crystal & space group & method & result \\
\hline
theophrastite (H$_2$NiO$_2$) & - & rev-vdW-DF2 & Hill shear modulus 41.29 GPa; Young's modulus (Voigt–Reuss–Hill average) 102.4 GPa; C$_{11}$ 172.7 GPa; C$_{12}$ 70.80 GPa; C$_{13}$ 28.89 GPa; C$_{33}$ 68.11 GPa \\
AgPtCu & P3m1, trigonal & EAM (force field) & Hill shear modulus 50.68 GPa; Young's modulus (Voigt–Reuss–Hill average) 136.4 GPa; C$_{11}$ 256.2 GPa; C$_{12}$ 131.8 GPa; C$_{13}$ 88.23 GPa; C$_{33}$ 213.9 GPa \\
Al$_7$P$_6$As & Cm, monoclinic & GGA-PBEsol & Hill shear modulus 44.80 GPa; Young's modulus (Voigt–Reuss–Hill average) 114.3 GPa; Voigt-Reuss-Hill Poisson ratio ν$_{VRH}$ 0.275; empirically estimated Vickers hardness 6.765 GPa; isotropic aggregate V$_P$ 7.503 km s⁻¹ \\
Mn3Pd & Pmm2 & PET-OMat-S (machine-learned potential) & Hill shear modulus 83.06 GPa; Young's modulus (Voigt–Reuss–Hill average) 187.5 GPa; Voigt-Reuss-Hill Poisson ratio ν$_{VRH}$ 0.129; isotropic aggregate V$_P$ 4.610 km s⁻¹; transverse elastic wave velocity in the polycrystal 3.009 km s⁻¹; Debye temperature from elastic constants 425.7 K \\